Calculations on a Li-on-B substitution in monoclinic Al7BN8 (Cm) (ordered phase of the alloy) with HSE06 yield a r_min(Li–N), charge state q = +4 of 1.93 Å, an off-center displacement of Li (charge state +4) of 1.16 Å, a r_min(Li–N), charge state q = 0 of 1.95 Å, an off-center displacement of Li (charge state 0) of 0.32 Å, a r_min(Li–N), charge state q = -1 of 2.01 Å and an off-center displacement of Li (charge state -1) of 0.26 Å.